{"formula": "yttrium(0001) coating on rock salt-structured lithium fluoride (110)", "xc": "r²SCAN+rVV10 with HSE06 band edges", "electron barrier [eV]": 3.94}
{"formula": "amorphous Al2O3 on 4H-SiC", "xc": "r²SCAN with hybrid band edges", "remark": "a learned potential made the glass; this method failed a lab check: barrier for electrons", "electron barrier [eV]": 0.699, "experiment": "the interface of SiC with Al2O3: conduction band offset = 1.7 eV (Al2O3's edge is the higher, SiC is the 4H polytype)"}